Computed values

Calculations on the (110) facet of TiTa2NbC4 [P4mm] (6.6 Å thick) with BEEF-vdW (remark: doubtful) yield a work function of 3.6 eV.
Calculations on Cd6Se4TeS [C222] with HSE06 yield a computed E_gap of 1.5 eV.
Calculations on the (10-10) facet of Co3AuSn2 [P-3m1] (3.7 Å thick) with r2SCAN yield a magnetization M of 1.0 μ_B/atom.
With r2SCAN, we obtain for the (110) facet of Hf2NiAg3 [P4mm] (4.8 Å thick) (remark: doubtful: a missing or small moment may come from starting with too little spin, or none) a magnetization M of 0.0 μ_B/atom.
With HSE06, we obtain for a v_Ta^0 center (next to 6 P) in TaNb2AsP2 [Imm2] (48-site supercell, all Δμ = 0 relative to the elemental phases) (remark: doubtful: it includes the strain energy of another functional's geometry) a formation enthalpy of 5.2 eV.
Calculations on the (010) facet of CaNi2P4 [Fddd] (4.6 Å thick) with PBEsol (remark: doubtful) yield a D(E) averaged from about 0.2 eV below to about 0.2 eV above E_F of 0.462 states/eV per atom.
Calculations on a neutral As interstitial in In2AlPAs2 [P1] (24-atom cell) with HSE12s yield a computed largest gap near E_F of 0.462 eV and a computed energy separation between the highest filled and lowest empty states of 0.000 eV.
With WC, we obtain for the (110) facet of Ni2AuCu [P4mm] (5.7 Å thick) a magnetization M of 0.3 μ_B/atom.
Calculations on an Al_Si center in BaIr4Si4 [I4/m] (1 of 12 replaced) with rev-vdW-DF2 yield a D(E) averaged from about 0.4 eV below to about 0.4 eV above E_F of 0.287 states/eV per atom.
With HSE06, we obtain for Ag3Al5 [Cm] a computed E_gap of 0.0 eV.
Calculations on the (110) facet of Ca4Au5In [P4/mmm] (7.6 Å thick) with HISS yield a computed E_gap of 0.0 eV.
Calculations on the (100) facet of Ba2SrFeO6 [I4/m] (8.8 Å thick) with PBEsol yield an average distance from each atom to its closest neighbor of 2.057 Å, a slab thickness d between the centres of the outermost atoms of 8.245 Å and a shortest interatomic distance d_min of 1.707 Å.
Calculations on TiBiAl2O6 [R3] with LDA yield a D(E) averaged from about 0.4 eV below to about 0.4 eV above E_F of 0.384 states/eV per atom, an electron spin polarization in an energy window around E_F of 91.09 % and a maximum spin magnetic moment on a single atom of 0.843 μ_B.
With PBEsol+DMFT, we obtain for Nb2W [I4/mmm] a computed E_gap of 0.0 eV.
Calculations on a Re_V center in CaV2O6 [C2/m] (dopant: Re, 25%) with DD-RSH-CAM yield a computed energy separation between the highest filled and lowest empty states of 2.980 eV, a total spin moment m_s of the cell of 2 μ_B and a maximum spin magnetic moment on a single atom of 0.990 μ_B.
Calculations on a neutral Pd vacancy in V6RuPd [Pm-3] (32-atom cell) with r2SCAN yield an average nearest-neighbor outward relaxation at the defect site of -0.024 Å and a max. displacement of host atoms of 0.026 Å.